Computed values

1. Ni2Cu5 [R-3m], +1.2% biaxial strain in the (0001) plane: DFT (LDA) electronic density of states near the Fermi level (within about 0.2 eV) 0.534 states/eV per atom, energy difference ΔE with respect to the unstrained lattice 3.512 meV per atom, mean biaxial stress (tension positive) 4.358 GPa